{"compound": "MoCu4", "space_group": "I4/mmm", "method": "r2SCAN", "nearest neighbours (Cu–Cu) [Å]": 2.52, "nearest neighbours (Mo–Mo) [Å]": 2.56}
{"compound": "Ca3Zn4Sn4", "space_group": "Immm", "method": "r2SCAN", "nearest neighbours (Zn–Zn) [Å]": 2.62, "nearest neighbours (Zn–Sn) [Å]": 2.68, "nearest neighbours (Ca–Sn) [Å]": 3.18, "nearest neighbours (Ca–Zn) [Å]": 3.31}
{"compound": "AgBi2SnSe5", "space_group": "Cmc21", "method": "r2SCAN+rVV10", "nearest neighbours (Ag–Se) [Å]": 2.56, "nearest neighbours (Sn–Se) [Å]": 2.68, "nearest neighbours (Bi–Se) [Å]": 2.77}
{"compound": "Ba3Zn5", "space_group": "C2/m", "method": "r2SCAN", "nearest neighbours (Zn–Zn) [Å]": 2.49, "nearest neighbours (Ba–Zn) [Å]": 3.28, "nearest neighbours (Ba–Ba) [Å]": 3.46}
{"compound": "Rb2USe2S2", "space_group": "Immm", "method": "r2SCAN+rVV10", "nearest neighbours (U–S) [Å]": 2.42, "nearest neighbours (U–Se) [Å]": 2.77, "nearest neighbours (Rb–S) [Å]": 3.29}
{"compound": "CaNi2(VO)2(PO4)4", "space_group": "Pmc21", "method": "r2SCAN+U", "nearest neighbours (P–O) [Å]": 1.50, "nearest neighbours (V–O) [Å]": 1.66, "nearest neighbours (Ni–O) [Å]": 1.94, "nearest neighbours (Ca–O) [Å]": 2.25}
{"compound": "NH4V3O8", "space_group": "P21/m", "method": "r2SCAN+rVV10", "nearest neighbours (N–H) [Å]": 1.02, "nearest neighbours (V–O) [Å]": 1.59, "nearest neighbours (H–O) [Å]": 1.76}
{"compound": "TlCuCrS3", "space_group": "P21/m", "method": "r2SCAN", "nearest neighbours (Cu–S) [Å]": 2.26, "nearest neighbours (Cr–S) [Å]": 2.37, "nearest neighbours (Tl–S) [Å]": 3.11}